1. Hf2STe3 (space group C2/m), 2D form, 1 ML: DFT (LDA) N(E) within ~0.2 eV of EF 0.210 states/eV per atom
2. Mg2HfZr3N6(010) surface (space group C2/m), film 14.3 angstroms in thickness: vdW-DF3-opt2 N(E) within ~0.2 eV of EF 0.332 states/eV per atom
3. Ti2Mo2CN(010) surface (space group Imm2), film 6.3 angstroms in thickness: DFT (r2SCAN) surface energy 2.07 J/m²
4. Na2MnSnBr6 (space group R3), neutral Br-on-Sn antisite, 40-atom cell: r2SCAN+rVV10 (remark: doubtful) cell spin magnetic moment 17 μ_B, largest on-site spin moment 4.529 μ_B
5. W3MoS5Te3 (space group P3m1), neutral Te vacancy (site 1 of 3), 36-atom cell, from the pure elements: r2SCAN+rVV10 ΔEf 1.59 eV
6. In7PAs4Sb2 (space group P1): DFT (r2SCAN) a 4.388 Å, lattice constant b 9.798 Å, cell length c 10.76 Å
7. VAgAl2 (space group P4/mmm), (110) surface, 9.7 Å film: hybrid DFT (HSE06) work function φ 4.45 eV
8. TlLaIn2Cl6 (space group R3): DFT (PBEsol) a 7.826 Å, D_calc 3.883 g/cm3, avg. NN distance rNN 2.866 Å, mean interatomic distance between indium and its 6 nearest neighbouring atoms 3.127 Å
9. CaCoGa4 (space group Pmma), neutral Va_Co, 24-atom simulation cell, with respect to the elemental phases: DFT (r2SCAN) ΔEf 0.98 eV
10. Pt3S4Te2 (space group C2/m), neutral Va_Te, 27-atom simulation cell, with respect to the elemental phases: PET-MAD-S 1.6 (machine-learned potential) (remark: doubtful: it includes the strain energy of another functional's geometry) ΔEf 1.80 eV
11. SnGeBi2Se5(010) surface (space group Cm), film 8.7 angstroms in thickness: rSCAN (remark: doubtful: it includes the strain energy of another functional's geometry) surface energy 0.22 J/m²
12. Sc2CF2 (space group R-3m): r2SCAN+D3(BJ) formation energy -2.73 eV atom⁻¹